BaCdCu2Zn [I-4m2], on the lattice of BaCdAu2Zn / DFT-PBEsol (remark: doubtful: it relaxed to a cell whose proportions differ from the given one's by over 8%) / lowest optical phonon frequency at Γ (imaginary shown as negative): 71.32 cm-1
CdCN<sub>2</sub> (cadmium cyanamide) [I-42d, tetragonal], +1.5% biaxial strain in the (100) plane, other dimensions held / PET-OMAD-S+D3(BJ) (machine-learned potential) / lowest optical phonon frequency at Γ (imaginary shown as negative): 29.53 cm-1
Ca2RuZn6 [P-3m1] / DFT-PBEsol / lowest optical phonon frequency at Γ (imaginary shown as negative): 86.06 cm-1 / basal-plane ρ<sub>e</sub>-ph at room temperature: 34.70 μΩ cm / ρ<sub>ph</sub>(300 K) along c: 34.41 μΩ cm / λ: 0.400 / electron MFP at room temperature: 5.775 nm
MnCo2Ge [Fm-3m], +0.8% uniaxial strain along [111] / hybrid DFT (HSE06) / lowest optical phonon frequency at Γ (imaginary shown as negative): 194.5 cm-1
In<sub>3</sub>Al<sub>3</sub>Sb<sub>5</sub>As [P3m1, trigonal] / PET-OMAD-S (machine-learned potential) / lowest optical phonon frequency at Γ (imaginary shown as negative): 24.30 cm-1 / κ<sub>l</sub>,avg (300 K): 6.929 W/m·K / κ<sub>L</sub> perpendicular to c at room temperature: 8.062 W/m·K / c-axis lattice thermal conductivity at room temperature: 4.662 W/m·K / directionally averaged lattice thermal conductivity at room temperature without isotope scattering: 6.978 W/m·K
CdZn4S4Se [Imm2] / DFT-PBEsol / lowest optical phonon frequency at Γ (imaginary shown as negative): 49.98 cm-1 / relative permittivity ε<sub>r</sub> (electronic contribution, averaged over directions): 6.446 / κ<sub>l</sub>,avg (300 K): 11.66 W/m·K / directionally averaged lattice thermal conductivity at room temperature without isotope scattering: 12.18 W/m·K / orientationally averaged refractive index in the long-wavelength limit: 2.539
MnZnSe<sub>2</sub> [P-4m2, tetragonal] / DFT (LDA) (remark: not the ground state) / lowest optical phonon frequency at Γ (imaginary shown as negative): 89.02 cm-1
CuPb<sub>2</sub>As<sub>3</sub> [Cc, monoclinic], +3% biaxial strain in the (010) plane, other dimensions held / DFT-PBEsol / lowest optical phonon frequency at Γ (imaginary shown as negative): 37.02 cm-1
TaNb<sub>2</sub>Cr<sub>2</sub>Mo [Cmmm, orthorhombic], +1.2% biaxial strain in the (010) plane / DFT (r2SCAN) / lowest optical phonon frequency at Γ (imaginary shown as negative): 63.43 cm-1
ordered Zn<sub>0.5</sub>Hg<sub>0.5</sub>S [P3m1, trigonal] / DFT-PBEsol / lowest optical phonon frequency at Γ (imaginary shown as negative): 21.36 cm-1
SrCa2SSe2 [Immm], -1.2% biaxial strain in the (001) plane / hybrid DFT (HSE06) / lowest optical phonon frequency at Γ (imaginary shown as negative): 112.2 cm-1
Cs<sub>2</sub>CaH<sub>2</sub>F<sub>2</sub> [I4/mmm, tetragonal] / PET-MAD-S 1.6+D3(BJ) (machine-learned potential) / lowest optical phonon frequency at Γ (imaginary shown as negative): 54.58 cm-1
InBNP [Pmc2<sub>1</sub>, orthorhombic] / DFT-PBEsol / lowest optical phonon frequency at Γ (imaginary shown as negative): 70.54 cm-1
orthorhombic barium titanate, +4.5% shear strain between [010] and [001] / DFT (r2SCAN) (remark: doubtful: the cell may not be fully relaxed) / lowest optical phonon frequency at Γ (imaginary shown as negative): -92.50 cm-1 / relative permittivity ε<sub>r</sub> (electronic contribution, averaged over directions): 5.365 [measured: unstrained BaTiO3 (P4mm): electronic permittivity = 5.8 (from n squared)]
Cu3AsTe4 [I-42m], -1% uniaxial strain along [100] / DFT-PBEsol (remark: metallic, and in good metals electrons carry most of the heat; the lattice part leaves out scattering by electrons, so may be too high) / lowest optical phonon frequency at Γ (imaginary shown as negative): 53.13 cm-1 / κ<sub>l</sub>,avg (300 K): 5.905 W/m·K / κ<sub>L</sub> perpendicular to c at room temperature: 6.282 W/m·K / c-axis lattice thermal conductivity at room temperature: 5.149 W/m·K / directionally averaged lattice thermal conductivity at room temperature without isotope scattering: 6.008 W/m·K [measured: unstrained Cu3AsTe4 (phase not stated): thermal conductivity = 5.9 W/(m K) (300 K)]
In5Al2P4As3 [R3m], +2.4% biaxial strain in the (0001) plane / HISS / lowest optical phonon frequency at Γ (imaginary shown as negative): 33.53 cm-1